Computed values

According to DFT (r2SCAN), TiRu4Ge3 (space group I4/mmm) has a DOS near EF (about ±0.4 eV) of 0.159 states/eV per atom.

At the DFT (PBEsol) level, W_Mo in Ta4Mo2RuCo (space group R-3m) (substitution level 1/8) shows a DOS near EF (about ±0.4 eV) of 0.513 states/eV per atom, a degree of spin polarisation around EF of 24.84 %, a net spin magnetisation per cell of 4.788 μ_B and a highest spin moment of any atom of 1.085 μ_B.

At the DFT (LDA) level, Zr2AgIn (space group I4/mmm) shows a DOS near EF (about ±0.4 eV) of 0.961 states/eV per atom.

According to DFT (PBEsol), Rh3Pd (space group P4/mmm) has a DOS near EF (about ±0.4 eV) of 1.452 states/eV per atom.

According to SOGGA11, Te_P in La8P3NS3 (space group R-3m) (substitution level 1/6) has a DOS near EF (about ±0.4 eV) of 0.613 states/eV per atom.

At the DFT (PBEsol) level, neutral Mo_W (site 3 of 3) in TaW5Mo4 (space group P4/mmm) (40-atom simulation cell) shows a DOS near EF (about ±0.4 eV) of 0.526 states/eV per atom.

At the DFT (PBEsol) level, Au substituting for Co (next to 5 Hf and 2 Zr) in Hf3ZrCo2 (space group Pmc21) (1 in 8) shows a DOS near EF (about ±0.4 eV) of 0.757 states/eV per atom.

At the LAK level, neutral V_Sc in B1 ScN (32-atom simulation cell) (remark: doubtful: a missing or small moment may come from starting with too little spin, or none) shows a DOS near EF (about ±0.4 eV) of 0.254 states/eV per atom.

At the DFT (r2SCAN) level, Al_Zn (next to 3 Au, 4 Pt and 5 Zn) in Pt2AuZn6 (space group C2/m) (substitution level 1/24) shows a DOS near EF (about ±0.4 eV) of 0.254 states/eV per atom.

According to SOGGA, Cu_Fe (site 3 of 3) in Fe4CoNi11 (space group P4/mmm) (x_Cu = 25%) has a DOS near EF (about ±0.4 eV) of 0.908 states/eV per atom, a degree of spin polarisation around EF of -56.90 %, a net spin magnetisation per cell of 16.61 μ_B and a highest spin moment of any atom of 2.815 μ_B.

At the GAM level, Ni5InSn2 (space group Cmmm) shows a DOS near EF (about ±0.4 eV) of 0.610 states/eV per atom.

According to DFT (PBEsol), Li_Zn in ZnInSn (space group F-43m) (substitution level 1/8) has a DOS near EF (about ±0.4 eV) of 0.406 states/eV per atom.

According to DFT (r2SCAN), neutral V_Au (site 3 of 4) in PdAu9Ag2 (space group P4/mmm) (24-atom simulation cell) has a DOS near EF (about ±0.4 eV) of 0.280 states/eV per atom.

According to vdW-DF2, neutral V_Ga (site 2 of 2) in In5Ga3Te8 (space group I4/mmm) (32-atom simulation cell) has a DOS near EF (about ±0.4 eV) of 0.394 states/eV per atom.

According to DFT (r2SCAN), a vanadium-on-Y substitution in YB6 (space group Pm-3m) (substitution level 1/8) has a DOS near EF (about ±0.4 eV) of 0.116 states/eV per atom, a degree of spin polarisation around EF of -3.74 %, a net spin magnetisation per cell of 3.213 μ_B and a highest spin moment of any atom of 2.560 μ_B.

According to DFT (PBEsol), neutral Pd_Mg (14-fold site) in Mg4Pt2PdAg (space group R-3m) (32-atom simulation cell) has a DOS near EF (about ±0.4 eV) of 0.321 states/eV per atom.

At the hybrid DFT (HSE06) level, a neutral Au vacancy in AuGa2Se4 (space group P-42m) (28-atom cell) shows a DOS near EF (about ±0.4 eV) of 0.197 states/eV per atom.

According to DFT (r2SCAN), RhPd8 (space group I4/mmm) has a DOS near EF (about ±0.4 eV) of 1.744 states/eV per atom.

At the DFT (PBEsol) level, Sc4InAl (space group Amm2) shows a DOS near EF (about ±0.4 eV) of 1.161 states/eV per atom.

At the AM05 level, MgNi2 (space group Fd-3m) shows a DOS near EF (about ±0.4 eV) of 0.893 states/eV per atom.

According to DFT (PBEsol), TaTiV3W (space group R3m) has a DOS near EF (about ±0.4 eV) of 1.265 states/eV per atom and an energy of mixing ΔE_mix (reference states: Ta2V3W and Ti2V3W, both in space group R-3m) of -1.622 meV per atom.

At the DFT (PBEsol) level, neutral Mn_Cu in quadruple perovskite GdMn4Cu3O12 (40-atom simulation cell) shows a DOS near EF (about ±0.4 eV) of 0.371 states/eV per atom, a degree of spin polarisation around EF of 11.17 %, a net spin magnetisation per cell of 37.39 μ_B and a highest spin moment of any atom of 6.910 μ_B.

At the HSEsol level, Ga_Fe in cubic perovskite SrFeO3 (space group Pm-3m) (substitution level 1/7) shows a DOS near EF (about ±0.4 eV) of 0.059 states/eV per atom, a degree of spin polarisation around EF of 86.90 %, a net spin magnetisation per cell of 23 μ_B and a highest spin moment of any atom of 3.372 μ_B.

At the vdW-DF-cx level, a neutral N interstitial in HfRh2Ga (space group P4/mmm) (32-atom cell) shows a DOS near EF (about ±0.4 eV) of 0.414 states/eV per atom.

At the DFT (LDA) level, NbIr4Al5 (space group P4/mmm) shows a DOS near EF (about ±0.4 eV) of 0.296 states/eV per atom.

At the rMS-RPBEl level, Ga_Ge (5-fold site) in Ni2ZrGe2 (space group P4/nmm) (substitution level 1/16) shows a DOS near EF (about ±0.4 eV) of 0.530 states/eV per atom.

According to hybrid DFT (HSE06), Ga_In (4-fold site) in SrPt2In2 (space group P-1) (substitution level 1/12) has a DOS near EF (about ±0.4 eV) of 0.396 states/eV per atom.

At the DFT (LDA) level, Ti4GaGe7 (space group C2) shows a DOS near EF (about ±0.4 eV) of 0.301 states/eV per atom.

At the r²SCAN+SOC level, Ag2Cu (space group C2/m) shows a DOS near EF (about ±0.4 eV) of 0.281 states/eV per atom.

At the DFT (LDA) level, a neutral Sc vacancy (3-fold site) in Sc4P3Te (space group P63/mmc) (48-atom cell) shows a DOS near EF (about ±0.4 eV) of 0.243 states/eV per atom.

According to BEEF-vdW, neutral S_Sn (site 2 of 2) in Nb2Sn2S7Se (space group P3m1) (36-atom simulation cell) has a DOS near EF (about ±0.4 eV) of 0.346 states/eV per atom.

At the TM level, AuIn (space group P6_3/mmc) shows a DOS near EF (about ±0.4 eV) of 0.404 states/eV per atom.